Computed values

DFT-r2SCAN run on hexagonal InGaO3 [P6_3/mmc] finished: bulk modulus = 198 GPa
r²SCAN+rVV10 run on MgZnTe2 [I-42d] finished: formation energy = -0.77 eV per atom
DFT-r2SCAN run on SrIn4P [Cmcm] finished: width of the hyperbolic range of photon energy = 0.38 eV, chroma C* = 1, lightness L* = 88, redness a* = -1, yellowness b* = 1, least plasma energy over polarisations = 1.63 eV
r²SCAN+rVV10 run on KHSe [R3m] finished: volume = 24.9 Å³ per atom